First-principles data

When Heusler ScPd2In is calculated with Meep, on r2SCAN, the WGP ER (λ = 365 nm) is 29.9 dB and the optical transmission through the wire-grid polarizer (WGP) at 365 nm is 65 %.
When Mn5Fe5Si6 (Amm2) is calculated with Meep, on r2SCAN, the WGP ER (λ = 365 nm) is 24.9 dB and the optical transmission through the wire-grid polarizer (WGP) at 365 nm is 65 %.
When Sc2N (R-3m) is calculated with Meep, on r2SCAN, the WGP ER (λ = 365 nm) is 12.4 dB and the optical transmission through the wire-grid polarizer (WGP) at 365 nm is 66 %.
When Sr4MnAs4 (P42/nmc) is calculated with Meep, on r2SCAN, the WGP ER (λ = 365 nm) is 16.8 dB and the optical transmission through the wire-grid polarizer (WGP) at 365 nm is 70 %.
We ran Meep, on r2SCAN on alpha-Sr2VO4 and found that its WGP ER (λ = 365 nm) is 6.2 dB and its optical transmission through the wire-grid polarizer (WGP) at 365 nm is 83 %.
When Ni2Se (P4/nmm) is calculated with Meep, on r2SCAN, the WGP ER (λ = 365 nm) is 26.1 dB and the optical transmission through the wire-grid polarizer (WGP) at 365 nm is 66 %.
When CsCrV2O7 (P2/c) is calculated with Meep, on r2SCAN+U with the gap of HSE06, the WGP ER (λ = 365 nm) is 1.4 dB and the optical transmission through the wire-grid polarizer (WGP) at 365 nm is 93 %.
We ran Meep, on r2SCAN on MnCoGe (P63mc) and found that its WGP ER (λ = 365 nm) is 26.9 dB and its optical transmission through the wire-grid polarizer (WGP) at 365 nm is 65 %.
When Cr3Rh7 (Amm2) (gap: HSE06, wavelength: 365, period: 100, width: 30, height: 150) is calculated with Meep, on r2SCAN, the WGP ER (λ = 365 nm) is 35.5 dB and the optical transmission through the wire-grid polarizer (WGP) at 365 nm is 72 %.
We ran Meep, on r2SCAN on Sc2CoGe2 (P4/mbm) and found that its WGP ER (λ = 365 nm) is 28.8 dB and its optical transmission through the wire-grid polarizer (WGP) at 365 nm is 65 %.
We ran Meep, on r2SCAN on LaPtGe (I41md) and found that its WGP ER (λ = 365 nm) is 25.3 dB and its optical transmission through the wire-grid polarizer (WGP) at 365 nm is 66 %.
We ran Meep, on r2SCAN on Rh3Al2B2 (Cmmm) and found that its WGP ER (λ = 365 nm) is 19.2 dB and its optical transmission through the wire-grid polarizer (WGP) at 365 nm is 67 %.